First-principles data

Compound, Symmetry, System, Functional, Remark, Result
aluminum monotelluride (AlTe), "P63/mmc, #194", -, TASK, -, DOS within ~0.2 eV of EF 0.227 states/eV per atom; average band velocity magnitude at EF 10.60 10⁵ m/s
Ti3NbMoSi3, "P4mm, #99", at the lattice parameters of Ti3NbMoAl3, DFT (r2SCAN), -, DOS within ~0.2 eV of EF 0.432 states/eV per atom; spin polarisation in the vicinity of the Fermi level -0.03 %; largest on-site spin moment 0.699 Bohr magnetons
Ta3VC2Si2, Pm, -, hybrid DFT (HSE06), -, DOS within ~0.2 eV of EF 0.372 states/eV per atom
ZrTaFeAl3, "R3m, #160", -, WC, -, DOS within ~0.2 eV of EF 0.791 states/eV per atom; spin polarisation in the vicinity of the Fermi level -8.17 %; largest on-site spin moment 1.772 Bohr magnetons
Ti2Cu3, C2/m, -, SG4, -, DOS within ~0.2 eV of EF 0.760 states/eV per atom
RhPdZnAl, "P4mm, #99", under uniaxial strain of +3% in the [110] direction, rVV10, -, DOS within ~0.2 eV of EF 0.314 states/eV per atom; average band velocity magnitude at EF 5.894 10⁵ m/s; energy relative to the unstrained structure 7.238 meV per atom; longitudinal stress in uniaxial tension (+) or compression (−) 5.548 GPa
SrMgRh2Ge2, "P-3m1, #164", -, hybrid DFT (HSE06), -, DOS within ~0.2 eV of EF 0.473 states/eV per atom
TaRuCo, "P63/mmc, #194", under uniaxial strain of -3% in the [0001] direction, MS2, -, DOS within ~0.2 eV of EF 0.588 states/eV per atom
Ir2RhAl3, Cmmm, +2% biaxial strain in the (001) plane, DFT (LDA), -, DOS within ~0.2 eV of EF 0.386 states/eV per atom
IrCu2, "C2/m, #12", -, DFT (r2SCAN), -, DOS within ~0.2 eV of EF 1.119 states/eV per atom
AuAs, "Cmcm, #63", -, DFT (PBEsol), -, "DOS within ~0.2 eV of EF 0.361 states/eV per atom; average band velocity magnitude at EF 6.535 10⁵ m/s; direction-averaged ωp 5.172 eV; bulk resistivity × MFP, directional mean 15.76 10⁻¹⁶ Ω m²"
Y2ScSi6, "P6/mmm, #191", -, hybrid DFT (HSE06), doubtful, DOS within ~0.2 eV of EF 0.491 states/eV per atom
MgAlIn2, I-4m2, "+3% biaxial strain in the (001) plane, other dimensions held", LAK, -, "DOS within ~0.2 eV of EF 0.391 states/eV per atom; average band velocity magnitude at EF 12.70 10⁵ m/s; average in-plane normal stress (+ tensile, − compressive) 2.739 GPa"
barium disilicide (BaSi2), "P6/mmm, #191", (11-20) plane strained biaxially by -1%, MS-B86bl, -, "DOS within ~0.2 eV of EF 0.549 states/eV per atom; average band velocity magnitude at EF 5.804 10⁵ m/s; energy relative to the unstrained structure 1.221 meV per atom; average in-plane normal stress (+ tensile, − compressive) -0.854 GPa"
MgTiCuZn, "F-43m, #216", (110) plane strained biaxially by +1%, OFR2, -, DOS within ~0.2 eV of EF 0.527 states/eV per atom; average band velocity magnitude at EF 4.166 10⁵ m/s
ordered Hf0.5Ti0.5Mn2, "F-43m, #216", -, PBEsol+SOC, -, DOS within ~0.2 eV of EF 1.130 states/eV per atom; largest on-site spin moment 0.682 Bohr magnetons; maximum magnitude of the site-projected orbital moment 0.009 Bohr magnetons